Calculated properties

When a dilute Ga solute in PtSi2 (Pnnm) is calculated with r2SCAN, the solution enthalpy ΔH_sol of gallium is 0.17 eV, the ΔH_sol(Ga) at saturation is 0.55 eV, the relaxation volume of the Ga solute is 2.8 Å3 and the solution enthalpy difference (at saturation minus from the element) is 0.38 eV.
When an isolated Ga impurity in NTi4 (Cmmm) is calculated with r2SCAN, the solution enthalpy ΔH_sol of gallium is 0.09 eV, the ΔH_sol(Ga) at saturation is 1.60 eV and the relaxation volume of the Ga solute is -2.4 Å3.